Simulation summary

At the HSE level, the (0 1 0) NaAu(CN3S2)2·3H2O surface (P-1, No. 2) (N-terminated, with N and NH beneath, from the bulk band edges) shows an E_vac − E_VBM of 6.5 eV. At the HSE level, the (20-1) surface of Bi2RuO6 (C2/m) (ending in O over O, O and RuO, from the bulk band edges) shows an E_vac − E_VBM of 6.7 eV. At the r²SCAN with HSE06 band edges level, Ce on Ga's site in β-Ga2Se3 (Cc) (site 4a at 0.03 0.25 0.5) shows a FWHM at 300 K of the luminescence from electron capture by a centre of charge +1 of 0.29 eV. At the HSE level, a Cl-on-O substitution (ClO) in calcium tartrate (C2/c, No. 15) (site 8f at 0.1 0.46 0.8) shows a trap level Et − Ev (0/+1) of 3.97 eV and a trap depth Ec − Et (0/+1) of 2.34 eV. At the r²SCAN+rVV10 level, SnIr2S5 (P2/m) shows an E_above_hull of 0.0 meV per atom, a crystal binding energy relative to isolated atoms of 4.81 eV atom⁻¹, a density of 7.11 g cm⁻³ and a formation enthalpy with spin-orbit coupling of -0.550 eV atom⁻¹. At the r²SCAN level, the (0 1 0) BaIr2Si9 surface (C2/c, No. 15) (terminated by a half-occupied layer of Si, with Ba beneath, from the bulk band edges) shows an E_vac − E_VBM of 4.8 eV. According to r²SCAN+rVV10 with HSE06 band edges, a S vacancy defect (VS) in Cd4TeSeS2 (I-42m, No. 121) (in the growth that favours it most) (remark: further charges may be stable) has a defect formation energy E^f for a mid-gap Fermi level of 0.99 eV. According to r²SCAN+U, CrAsO4 (Pnma) has a formation energy from the elements of -1.8 eV atom⁻¹. Measurements on CrAsO4 (phase not stated) find a formation enthalpy of -1062.1 kJ/mol (298.15 K).